Calculated properties

With PBEsol, we obtain for Ca2CoO3 [Immm] a lattice constant a of 3.284 Å, a lattice constant b of 3.597 Å, a density of 4.359 g/cm³, a mean distance to the nearest neighbour of 2.011 Å and a mean distance from Co to its 4 nearest neighbours of 1.861 Å. Calculations on a tungsten-for-silicon substitution in γ-Nb5Si3 (1 in 12) with r2SCAN yield a lattice constant a of 7.560 Å, a lattice constant c of 5.272 Å, a mean distance from the doped site to its 11 nearest neighbours of 2.788 Å and a change in volume per atom of 1.220 %. Calculations on FO3SeY [P21/m] with r2SCAN yield a lattice constant a of 4.387 Å, a lattice constant b of 7.012 Å, a lattice constant c of 6.562 Å and a β of the conventional cell of 95.67 °. With r2SCAN, we obtain for a sodium-for-barium substitution in scheelite-type BaO4W [I41/a] (1 in 8) a lattice constant a of 5.633 Å, a lattice constant c of 12.53 Å, a mean distance from the doped site to its 8 nearest neighbours of 2.707 Å and a change in volume per atom of -1.578 %. Calculations on Bi2CSc4 [I4/mmm] with r2SCAN yield a lattice constant a of 4.512 Å, a lattice constant c of 15.07 Å, a density of 6.602 g/cm³, a mean distance to the nearest neighbour of 2.484 Å and a mean distance from Bi to its 9 nearest neighbours of 3.166 Å. With r2SCAN, we obtain for Mn2FeNi [I-4m2] a lattice constant a of 3.636 Å and a lattice constant c of 7.784 Å. With r²SCAN+D3(BJ), we obtain for a sulfur-for-iodine substitution in tetragonal H4IN (1 in 8) a lattice constant a of 6.085 Å, a lattice constant c of 4.322 Å, a mean distance from the doped site to its 4 nearest neighbours of 2.159 Å and a change in volume per atom of -0.215 %. Calculations on an aluminum-for-lead substitution (6-fold site) in PbS [P21/m] (1 in 16) with r2SCAN yield a lattice constant a of 6.023 Å, a lattice constant b of 4.115 Å, a lattice constant c of 9.864 Å, a mean distance from the doped site to its 6 nearest neighbours of 2.627 Å and a change in volume per atom of 0.783 %. With r2SCAN, we obtain for a gallium-for-zinc substitution in Ir4Nb3Zn [P4/mmm] (1 in 4) a lattice constant a of 2.883 Å, a lattice constant c of 14.73 Å, a mean distance from the doped site to its 12 nearest neighbours of 2.715 Å and a change in volume per atom of 0.060 %. Calculations on a silicon-for-carbon substitution (site 1 of 3) in C5MoTi4 [R-3m] (1 in 20) with r2SCAN yield a lattice constant a of 3.082 Å, a lattice constant c of 38.01 Å, a mean distance from the doped site to its 6 nearest neighbours of 2.325 Å and a change in volume per atom of 2.666 %. Calculations on a sodium-for-ruthenium substitution in B3Ru2 [P63/mmc] (1 in 16) with r2SCAN yield a lattice constant a of 2.910 Å, a lattice constant c of 12.89 Å, a mean distance from the doped site to its 7 nearest neighbours of 2.319 Å and a change in volume per atom of 1.034 %. With r2SCAN, we obtain for Ni2V3 [Fmmm] (remark: doubtful: two programs disagree under PBEsol) a lattice constant a of 3.359 Å. Experimentally, BaO3Si (monoclinic) has a density of 4.4 g/cm³. Calculations on 9R perovskite BaO3Si with HSE06 yield a lattice constant a of 5.535 Å, a lattice constant c of 19.93 Å, a density of 6.032 g/cm³, a mean distance to the nearest neighbour of 2.003 Å and a mean distance from Ba to its 12 nearest neighbours of 2.807 Å. Calculations on SrCaGa2 [Amm2] with PBEsol yield a lattice constant a of 4.426 Å, a lattice constant b of 4.101 Å, a lattice constant c of 12.00 Å, a density of 4.074 g/cm³, a mean distance to the nearest neighbour of 2.932 Å and a shortest distance between two atoms of 2.687 Å. With r2SCAN, we obtain for a molybdenum-for-tellurium substitution (site 3 of 5) in In7Te10 [R32] (1 in 20) a lattice constant a of 14.85 Å, a lattice constant c of 19.09 Å, a mean distance from the doped site to its 2 nearest neighbours of 2.928 Å and a change in volume per atom of -5.360 %. Calculations on a niobium-for-tantalum substitution in S4TaW [Pmmn] (1 in 4) with r²SCAN+D3(BJ) yield a lattice constant a of 3.251 Å, a lattice constant b of 12.23 Å, a lattice constant c of 5.641 Å, a mean distance from the doped site to its 6 nearest neighbours of 2.455 Å and a change in volume per atom of 0.025 %. With PBEsol, we obtain for CdHgSTe [Cm] (under +1.5% of biaxial strain in the (11-20) plane (on the ordered crystal's own axes)) a lattice constant a of 7.673 Å, a lattice constant b of 4.295 Å and a lattice constant c of 7.280 Å. With r2SCAN, we obtain for an yttrium-for-zirconium substitution in Co4TaZr [F-43m] (1 in 4) a lattice constant a of 6.874 Å, a mean distance from the doped site to its 16 nearest neighbours of 2.921 Å and a change in volume per atom of 1.290 %. Calculations on ordered TiTa2.5Nb0.5 [I4/mmm] with r2SCAN yield a lattice constant a of 6.591 Å and a lattice constant c of 6.540 Å. With r2SCAN, we obtain for Ba3Ge4 [Immm] a lattice constant a of 4.292 Å, a lattice constant b of 5.080 Å, a lattice constant c of 19.67 Å, a density of 5.440 g/cm³, a mean distance to the nearest neighbour of 2.956 Å and a shortest distance between two atoms of 2.575 Å. Calculations on Sc7As2Te2 [Imm2] with r2SCAN yield a lattice constant a of 3.865 Å, a lattice constant b of 14.38 Å and a lattice constant c of 8.749 Å. Calculations on PtS7Sn3Te [R3m] with r2SCAN yield a lattice constant a of 7.582 Å and a lattice constant c of 17.68 Å. Calculations on a tellurium-for-sulfur substitution (site 1 of 5) in PtS5Se3Sn3 [Pm] (1 in 10) with r²SCAN+D3(BJ) yield a lattice constant a of 6.427 Å, a lattice constant b of 3.727 Å, a lattice constant c of 12.07 Å, a mean distance from the doped site to its 3 nearest neighbours of 2.856 Å and a change in volume per atom of 3.313 %. Calculations on MnP4Ru [P2/m] with r2SCAN yield a lattice constant a of 5.072 Å, a lattice constant b of 2.828 Å, a lattice constant c of 5.849 Å, a density of 5.540 g/cm³, a mean distance to the nearest neighbour of 2.273 Å and a β of the conventional cell of 90.46 °.